DFT results

Sr2MgAu3Al4 in C222, Tl-on-Al substitution (TlAl) (site 1 of 3), 1 out of 12 by HSE => substitution energy E_sub 0.90 eV
ZrS (zirconium monosulfide) in P4/nmm, O-on-S substitution (OS), 1 out of 16 by r2SCAN+D3(BJ) => near-Fermi-level density of states (DOS, window half-width ≈ 0.4 eV) 0.562 states/eV per atom
Nb3W2Mo2 (10-11) surface in R-3m, 7.7-Å-thick slab by r2SCAN+SOC => near-Fermi-level density of states (DOS, window half-width ≈ 0.2 eV) 0.828 states/eV per atom
Ba2PI in R-3m by GGA-PBEsol => formation energy per atom -1.54 eV per atom
BaZn (110) surface in Pm-3m, 22.6-Å-thick slab by GGA-PBEsol => surface energy per unit area 0.54 J/m2
MnFe4Co in P3m1, (11-20) surface, 7.3 Å film by GGA-PBEsol (remark: doubtful) => near-Fermi-level density of states (DOS, window half-width ≈ 0.2 eV) 1.300 states/eV per atom, spin polarisation of the electronic states near the Fermi level 4.18 %, highest spin moment of any atom 2.857 μB
CrTi2ZrN4 in R3m, (11-20) surface, 7.6 Å film by r²SCAN (remark: doubtful) => surface energy per unit area 2.57 J/m2
Al5P2Sb3 in I-4m2, (100) surface, 8.3 Å film by HSE => calculated band gap Eg 1.26 eV
Ba2PdCu3Sb4 in C222, Ge-on-Sb substitution (GeSb) (site 2 of 3), 1 out of 12 by HSEsol => near-Fermi-level density of states (DOS, window half-width ≈ 0.4 eV) 0.318 states/eV per atom
Ti2Co2NiSi4 in P-3m1, (11-20) surface, 7.6 Å film by GGA-PBEsol => near-Fermi-level density of states (DOS, window half-width ≈ 0.2 eV) 0.663 states/eV per atom
YTe2, (100)-oriented slab, approximately 11 Å thick, with S on the outermost Te sites by GGA-PBEsol => mean nearest-neighbor separation 2.930 angstrom, thickness d from the bottommost to the topmost atom 9.778 angstrom, minimum distance d_min from a substitution site to any atom in the rest of the slab 2.585 angstrom
Zr3TiS8 in R-3m by r2SCAN+D3(BJ) => calculated band gap Eg 0.75 eV